formula	system	theory	remark	final-state (screening) part of the O 1s shift (relative to the substrate's own line) [eV]
(0001)-oriented wurtzite-phase ZnO, surface-hydroxylated to 5.6 bridging OH groups/nm²	O atom (in C9H21O3Ti; bonded to C and Ti, and to Zn of the surface) of the adsorbed product of the step O-H* + Ti(OiPr)4 → O-Ti(OiPr)3* + iPrOH, coverage 0.92 × 10¹⁴ cm⁻²	r²SCAN ΔSCF on r²SCAN+rVV10 geometries	its lab check passed, but had no case like this; the slab has an unscreened polarization field; the product may have lower forms	0.74